Ti2Pd3Pt3 (space group P63/mmc); phonons alone in r2SCAN, at 300 K; r2SCAN electron mean free path at room temperature 45.4 nm
Sc2VCo3 (space group R-3m); phonons alone in r2SCAN, at 300 K; r2SCAN electron mean free path at room temperature 6.3 nm
Sc5HfN4 (space group C2/m); phonons alone in r2SCAN, at 300 K; r2SCAN electron mean free path at room temperature 8.0 nm
Tm4HgS2 (space group Cmcm); phonons alone in r2SCAN, at 300 K; r2SCAN electron mean free path at room temperature 3.6 nm